DFT results

| formula | case | method | remark | result |
|---|---|---|---|---|
| amorphous In-Zn mixed oxide with a molar In-to-Zn ratio of 5:1 | In atom (bonded to 6 O; 3.91 Å from the defect) at an O vacancy holding one H (charge -1; as H on metal; the missing O was bonded to 3 In; nearest metals In at 1.8 Å, In at 2.1 Å, In at 2.4 Å, In at 3.4 Å and In at 3.6 Å) | HSE06 on r²SCAN geometries | such values missed their lab check, which had only other elements; a learned potential made the glass; it may ionize in a larger cell; metals trap two of the electrons, and in HSE06 such forms are almost never as stable as charge +1; the sign means little, as η is near 1 | ¹¹⁵In C_Q -161 MHz |
| a-In–Ga–Zn–O with cation ratio In:Ga:Zn = 3:2:1 | In atom (bonded to 5 O; to 6 O without the defect; 2.30 Å from the defect) at an O vacancy holding one H (charge -1; as H on metal; the missing O was bonded to 2 In and 1 Ga; nearest metals Ga at 1.9 Å, In at 2.3 Å, In at 2.3 Å, In at 3.3 Å and In at 3.5 Å) | r²SCAN | such values missed their lab check, which had only other elements; a learned potential made the glass; it may ionize in a larger cell; metals trap two of the electrons, and in HSE06 such forms are almost never as stable as charge +1 | ¹¹⁵In C_Q 289 MHz; EFG asymmetry parameter η 0.34 |